N,N'-dimethyl-2,4-pentanediimine (enamine) adsorbed on α-cristobalite SiO2(101) with 4.9 single silanols per nm², coverage 0.61 per nm², reacted: C7H15N2 (with H from the surface, unbound)
functional: RPBE-D3//r²SCAN+rVV10
remark: the same calculation in r2SCAN+rVV10 missed its lab check; other products may be lower
reactive adsorption energy from the gas (negative if exothermic): -1.21 eV

Sn(NMe2)4 adsorbed on bare W(110), coverage 0.88 per nm², reacted: split into SnC4H12N2 (on W) and 2 × C2H6N (on W), 2 Sn-N bonds opened
functional: vdW-DF2
remark: the same calculation in r2SCAN+rVV10 missed its lab check; other products may be lower
reactive adsorption energy from the gas (negative if exothermic): -4.49 eV

SiH₂Cl₂ over Ir(111) partly covered by a (2×2) O adlayer of one-quarter monolayer in fcc threefold hollows, coverage 0.98 per nm², reacted: split into SiHCl (on Ir and O), OH (with O from the surface, unbound) and Cl (on Ir), 1 Si-H and 1 Si-Cl bonds opened
functional: rev-vdW-DF2
remark: not checked against measurements; other products may be lower
reactive adsorption energy from the gas (negative if exothermic): -2.96 eV

CH2 adsorbed on Si(111), with one H on each top Si atom, coverage 0.87 per nm², reacted: CH3 (with H from the surface, on Si)
functional: rev-vdW-DF2//r²SCAN+rVV10
remark: not checked against measurements
reactive adsorption energy from the gas (negative if exothermic): -4.96 eV

Ta(NtBu)(NEt2)3 adsorbed on amorphous HfO2 with 6.7 OH per nm², coverage 0.42 per nm², reacted: TaC16H40N4 (with H from the surface, on O)
functional: RPBE-D3//r²SCAN+rVV10
remark: not checked against measurements; one small patch, and a learned potential made the glass; other products may be lower
reactive adsorption energy from the gas (negative if exothermic): -1.86 eV

InEt3 adsorbed on bare wurtzite ZnO(10-10), coverage 0.75 per nm², reacted: split into InC4H10 (on O) and C2H5 (on Zn), 1 In-C bond opened
functional: r²SCAN+rVV10
remark: not checked against measurements; other products may be lower
reactive adsorption energy from the gas (negative if exothermic): -2.53 eV

SiH₄ precursor or reactant on an unpassivated α-Al₂O₃(0001) surface, coverage 0.73 per nm², reacted: split into SiH3 (on Al and O) and H (on Al), 1 Si-H bond opened
functional: rev-vdW-DF2//r²SCAN+rVV10
remark: not checked against measurements; other products may be lower
reactive adsorption energy from the gas (negative if exothermic): -0.98 eV

MoO₂Cl₂ on pristine cubic (bixbyite) Y₂O₃(111), coverage 0.52 per nm², reacted: split into MoO2Cl (on O and Y) and Cl (on Y), 1 Mo-Cl bond opened
functional: r²SCAN+rVV10
remark: not checked against measurements; other products may be lower
reactive adsorption energy from the gas (negative if exothermic): -4.35 eV

ClF₃ on Mo(110) precovered with 0.5 ML O in threefold hollow sites, (2×1) cell, coverage 0.89 per nm², reacted: split into Cl (on Mo) and 3 × F (on Mo), 3 Cl-F bonds opened
functional: r²SCAN+rVV10
remark: not checked against measurements
reactive adsorption energy from the gas (negative if exothermic): -12.30 eV

MoO₂Cl₂ adsorbed on bare rutile-phase TiO₂(110), coverage 0.87 per nm², reacted: split into MoO2Cl (on O and Ti) and Cl (on Ti), 1 Mo-Cl bond opened
functional: HSE06-D3//r²SCAN+rVV10
remark: not checked against measurements; depends on the slab's thickness; other products may be lower
reactive adsorption energy from the gas (negative if exothermic): -2.26 eV